First-principles data

crystal  method  remark  result
non-crystalline Al-Si-O-N (cation ratio Al:Si = 70:30, N/(N+O) = 0.32)  r2SCAN  a learned potential made the glass  total dielectric constant (electronic + ionic) 8.46
amorphous In52Al35Ga8Zn5 oxide  r²SCAN with HSE06's shift  a learned potential made the glass  computed Tauc gap 2.80 eV; refractive index at 633 nm 1.914
non-crystalline zinc indium tin oxide (Zn$_{0.5}$In$_{0.27}$Sn$_{0.23}$O$_{1.365}$)  r²SCAN+rVV10  a learned potential made the glass  ρ 6.378 g/cm³; Young modulus 107 GPa; average coordination number of the cations 5.09; bond length (mean) 2.065 Å; formation energy relative to the pure elements -1.68 eV/atom
amorphous Si29In14Te38Se19  r²SCAN with HSE06's shift  a learned potential made the glass  refractive index at 1550 nm 2.852
non-crystalline Zn$_{0.56}$Sn$_{0.24}$Ga$_{0.2}$O$_x$  r2SCAN  a learned potential made the glass  total dielectric constant (electronic + ionic) 14.4
non-crystalline ZrYO$_x$ (Zr:Y = 84:16)  r²SCAN+rVV10  a learned potential made the glass  ρ 5.495 g/cm³; Young modulus 139 GPa; average coordination number of the cations 6.58; bond length (mean) 2.164 Å; formation energy relative to the pure elements -3.70 eV/atom
non-crystalline Ge–Sb–Se–S (12 at.% Ge, 27 at.% Sb, 12 at.% Se and 49 at.% S)  r²SCAN with HSE06's shift  a learned potential made the glass; this method failed a lab check: Tauc gap, between like materials  computed Tauc gap 1.92 eV
non-crystalline B-Al-Si-O-N (cation ratio B:Al:Si = 53:31:16, N/(N+O) = 0.32)  r²SCAN+rVV10  a learned potential made the glass  ρ 2.434 g/cm³; Young modulus 104 GPa; average coordination number of the cations 3.51; bond length (mean) 1.609 Å; formation energy relative to the pure elements -2.18 eV/atom